Computed values

## TiNb14In [P4/mmm]
r²SCAN results
electrons per atom (filled shells, Ti 3d): 2.8
band centre from the Fermi level (filled shells, Ti 3d): -1.21 eV
electrons per atom (filled shells, Nb 4d): 4.2
band centre from the Fermi level (filled shells, Nb 4d): -1.73 eV
electrons per atom (filled shells, In 5s): 1.0
band centre from the Fermi level (filled shells, In 5s): -6.68 eV

## V2Si4O11 [P-1]
r2SCAN+U results
electrons per atom (filled shells, V 3d): 3.1
band centre from the valence band top (filled shells, V 3d): -2.24 eV
electrons per atom (filled shells, Si 3p): 0.9
band centre from the valence band top (filled shells, Si 3p): -6.23 eV
electrons per atom (filled shells, O 2p): 5.1
band centre from the valence band top (filled shells, O 2p): -4.46 eV

## LiGeVO5 [P2_1/m]
r²SCAN results
electrons per atom (filled shells, O 2p): 4.9
band centre from the valence band top (filled shells, O 2p): -2.56 eV

## Li2Sc2PdPtAl2 [P-4m2]
r²SCAN results
electrons per atom (filled shells, Al 3p): 2.8
band centre from the Fermi level (filled shells, Al 3p): -2.17 eV